DFT results

We ran DFT-r2SCAN on the 24 Zn atoms in InGaZnO4 (amorphous, quench rate = 270 K/ps) (defect-free, melt-quenched sample 4) (remark: not checked against measurements; a learned potential made the glass) and found that its site-averaged Zn 1s binding energy shift ΔEB neglecting final-state effects for the 17 atoms with a first coordination shell of 4 O, relative to the overall Zn average is 0.09 eV and its site-averaged Zn 1s binding energy shift ΔEB neglecting final-state effects for the 5 atoms with a first coordination shell of 5 O, relative to the overall Zn average is -0.29 eV. When AlMe3 adsorbed on α-quartz SiO2(0001) with 9.7 geminal silanols per nm² (associative (non-dissociative) adsorption at 0.70 nm⁻²) is calculated with RPBE-D3//r2SCAN+rVV10 (remark: the same calculation in r2SCAN+rVV10 missed its lab check), the adsorption energy relative to half a TMA dimer in the gas phase is -0.30 eV.